{"formula": "fluorinated bixbyite In2O3(111) at a bridging F coverage of 3.4 nm⁻²", "case": "F atom (in F5Mo; bonded to Mo; one of 3 alike) of reacted MoF6 (split into F5MoO (with O from the slab, on In) and F (on In)), surface coverage 0.56 nm⁻²", "xc": "HSE06 ΔSCF on r²SCAN+rVV10 geometries", "remark": "its lab check passed, but had no case like this; other products may be lower; less sure, as electrons probably drifted into a level that the hole pulls down", "EB(F 1s) (adsorbate-free surface E_vac = 0, calibrated to one experimental line) [eV]": 691.29}
{"formula": "F-covered Si(100)-p(2×1) with all dimers doubly occupied (one F per dimer Si)", "case": "surface F atom (bonded to Ta of the adsorbate; 0.9 Å above the adsorbate-free surface's top heavy atom) beside reacted Ta(NMe2)5 (split into C8H24FN4Ta (with F from the slab, with no bond to the surface) and C2H6N (on Si)), surface coverage 0.85 nm⁻²", "xc": "PBEsol ΔSCF on r²SCAN+rVV10 geometries", "remark": "its lab check passed, but had no case like this; other products may be lower", "EB(F 1s) (adsorbate-free surface E_vac = 0, calibrated to one experimental line) [eV]": 689.73}
{"formula": "bare rutile SnO2(110)", "case": "F atom (in F5Mo; bonded to Mo; F-Mo 1.82 Å; one of 3 alike) of reacted MoF6 (split into F5Mo (on O and Sn) and F (on Sn)), coverage 0.78 per nm²", "xc": "HSE06 ΔSCF on r²SCAN+rVV10 geometries", "remark": "its lab check passed, but had no case like this; other products may be lower; less sure, as electrons probably drifted into a level that the hole pulls down", "EB(F 1s) (adsorbate-free surface E_vac = 0, calibrated to one experimental line) [eV]": 692.11}
{"formula": "amorphous Al2O3 film with TaN(001) top and bottom electrodes and 4.8 × 10¹⁴ cm⁻² of extra oxygen", "case": "added F atom (bonded to 1 Al at 1.71 Å and 1 Ta at 2.18 Å with an angle of 141°; 2.0 Å into the amorphous Al2O3 from the electrode's outer plane) at interstitial F (2.0 Å into the amorphous Al2O3 from the electrode's outer plane) in a stack", "xc": "LAK ΔSCF on r²SCAN geometries", "remark": "atoms' shifts narrowly missed their lab check; one small model of the interface; the stack has a lower, rebuilt form; the oxide's binding energies are probably too high", "Fermi-level-referenced F 1s binding energy (calibrated with one measured line) [eV]": 686.49}
{"formula": "clean GaN(10-10)", "case": "F atom (bonded to N of the surface) of reacted SF6 (split into F3S (on N), F (on N) and 2 × F (on Ga)), surface coverage 1.01 nm⁻²", "xc": "PBEsol ΔSCF on r²SCAN+rVV10 geometries", "remark": "its lab check passed, but had no case like this; other products may be lower; less sure, as electrons probably drifted into a level that the hole pulls down", "EB(F 1s) (adsorbate-free surface E_vac = 0, calibrated to one experimental line) [eV]": 690.66}
{"formula": "Co(0001) (clean surface)", "case": "F atom (in F5W; bonded to W) of the adsorbed product of the step WF6 → WF5* + F*, surface coverage 1.19 nm⁻²", "xc": "PBEsol ΔSCF on r²SCAN+rVV10 geometries", "remark": "its lab check passed, but had no case like this; the product may have lower forms", "F 1s BE (vs. EF, one-point calibration to experiment) [eV]": 684.39}
{"formula": "fluorinated anatase TiO2(101), with 5.2 terminal F and 5.2 bridging F per nm²", "case": "surface F atom (bonded to Ti, and to Hf of the adsorbate; level with the adsorbate-free surface's top heavy atom) beside intact adsorbed HfCl4, surface coverage 0.86 nm⁻²", "xc": "PBEsol ΔSCF on r²SCAN+rVV10 geometries", "remark": "its lab check passed, but had no case like this", "EB(F 1s) (adsorbate-free surface E_vac = 0, calibrated to one experimental line) [eV]": 691.28}
{"formula": "fluorinated (-111) surface of monoclinic HfO2 with 18.3 F atoms per nm²", "case": "surface F atom (bonded to Hf, and to Al of the adsorbate; 0.5 Å below the adsorbate-free surface's top heavy atom) beside intact adsorbed AlMe2Cl, surface coverage 0.76 nm⁻²", "xc": "PBEsol ΔSCF on r²SCAN+rVV10 geometries", "remark": "its lab check passed, but had no case like this; the surface is metastable, as it has a lower form; a bond of the surface opens", "EB(F 1s) (adsorbate-free surface E_vac = 0, calibrated to one experimental line) [eV]": 692.52}
{"formula": "Al2O3/GaN(0001)", "case": "added F atom (bonded to 1 Ga at 1.92 Å and 1 Al at 1.97 Å with an angle of 92°; 0.2 Å into the amorphous Al2O3 from the interface at the Ga face (0001) of GaN) at an N vacancy with added 2 F (charge +1; 1.1 Å into the GaN from the interface at the Ga face (0001) of GaN) in a stack", "xc": "HSE06 ΔSCF", "remark": "atoms' shifts narrowly missed their lab check; one small model of the interface; the glass has partly ordered; includes a wider rearrangement of the stack", "F 1s line position on the binding-energy scale (GaN VBM at zero, calibrated to one measured line) [eV]": 684.10}
{"formula": "clean AlN(10-10)", "case": "F atom (bonded to C; one of 4 alike) of intact adsorbed hexafluoroacetylacetone (enol), surface coverage 1.08 nm⁻²", "xc": "r²SCAN ΔSCF on r²SCAN+rVV10 geometries", "remark": "its lab check passed, but had no case like this; at best metastable, as a reacted form is lower", "EB(F 1s) (adsorbate-free surface E_vac = 0, calibrated to one experimental line) [eV]": 694.05}
{"formula": "beta-Si3N4 (0001) (clean surface)", "case": "F atom (bonded to Si of the surface; F-surface Si 1.57 Å) of the adsorbed product of the step WF5* → WF4* + F* (earlier: WF6 dissociates at its bond to F), surface coverage 0.67 nm⁻²", "xc": "PBEsol ΔSCF on r²SCAN+rVV10 geometries", "remark": "its lab check passed, but had no case like this; the surface is metastable, as it has a lower form; the product may have lower forms", "EB(F 1s) (adsorbate-free surface E_vac = 0, calibrated to one experimental line) [eV]": 690.90}
{"formula": "Al2O3 on a 4H-SiC(0001) substrate", "case": "added F atom (bonded to 1 C at 1.48 Å and 1 Al at 2.15 Å with an angle of 112°; 0.4 Å into the amorphous Al2O3 from the interface at the C face (000-1) of 4H-SiC) at a C dangling bond (backed by three Si) with added F (charge 0; 0.4 Å into the 4H-SiC from the interface at the C face (000-1) of 4H-SiC) in a stack", "xc": "r²SCAN ΔSCF on HSE06 geometries", "remark": "atoms' shifts narrowly missed their lab check; one small model of the interface; includes a wider rearrangement of the stack", "F 1s BE (vs. 4H-SiC VBM, calibrated to one measured line) [eV]": 685.77}